Calculated properties

wurtzite GaN [P63mc], B on Ga's site, charge +1, spin 1/2, about C3v symmetry, nucleus: Ga with 4 N at 1.93 to 2.05 Å, 5.2 Å from the atom with the most spin, mean of 3 alike by PBEsol on HSE06 geometries (remark: the isotropic part lacks core polarization) → isotropic hyperfine parameter a(⁶⁹Ga) -10.4 MHz, ⁶⁹Ga anisotropic hyperfine parameter b (A∥ = a + 2b) 1.10 MHz